In2Cu [Fm-3m], wavelength: 633, thickness: 10; r2SCAN, from the optical spectrum; free-carrier plasma frequency ω_p 8.51 eV
Cs2KSbF6 [R3]; r2SCAN; theoretical direct gap E_g^dir 5.02 eV
ZrS3C2N2 [C2/m]; r2SCAN+rVV10; lowest optical phonon frequency -41 1/cm; highest phonon frequency at Γ with the non-analytical term correction 2177 1/cm
YRbCsF5 [C2221]; r2SCAN; formation enthalpy -3.72 eV/atom
Y2SiI2 [R-3m]; rev-vdW-DF2; formation enthalpy -1.21 eV/atom
GaS [Pnnm]; r2SCAN; conduction-band effective mass 0.71 mₑ
CdTh3C [Pm-3m]; r2SCAN; theoretical energy gap 0.00 eV
BiPtBa [P63/mmc]; PBEsol; ρ_calc 9.86 g cm⁻³; Fermi-level density of states 1.20 per eV per atom